Calculated properties

crystal, space group, system, theory, remark, lowest optical phonon at the zone centre (negative if imaginary) [cm⁻¹]
3R-MoS₂, -, -, MACE-MPA-0+D3(BJ) (machine-learned potential), -, 290.4
CdI2-type MgI₂, -, +1.6% equibiaxial strain in (0001), optB88-vdW, -, 66.40
Co₂CuAl₂ intermetallic, "P3m1, No. 156", -, MACE-MPA-0 (machine-learned potential), -, 122.4
3C-GaP, -, "(110) in-plane biaxial strain of +2%, no out-of-plane cell relaxation", PBEsol, -, 334.4
CaH₂O₂, -, free-standing 2D crystal, PET-OMat-S (machine-learned potential), -, 237.2
Hg2MgTe3, P3m1, -, PBEsol, -, 19.09
C1b MnNiSb, -, -, MACE-MPA-0 (machine-learned potential), -, 184.7
cobalt nickel tin sulfide (CoNiSnS₄), "Cm, No. 8", -, MACE-MPA-0 (machine-learned potential), -, 69.35
Cd2SeTe, R3m, -2% biaxial strain in the (0001) plane, r2SCAN+rVV10, -, 26.58
Cu₂PF, "P-4m2, No. 115", -, PET-MAD-S 1.6 (machine-learned potential), -, -80.49
SnSiS₂Se₂, "P2/m, No. 10", -, PBE+D3(BJ), -, 94.60
GeS, "R3m, No. 160", -, r2SCAN, doubtful: it relaxed to a cell whose proportions differ from the given one's by over 8%, 170.5
HgZn4S5, R3m, -, Stillinger-Weber (force field), -, 38.02
ordered Sc₀.₇₅In₀.₂₅N, "Pm-3m, No. 221", fixed Sc₃TiN₄ cell, r2SCAN, -, 174.5
gallium scandium oxide (GaScO₃), "R-3c, No. 167", -, PBEsol, -, -103.7
anti-CdI2-type Ti₂O, -, -3% equibiaxial strain in (0001), GFN1-xTB (tight binding), -, 152.7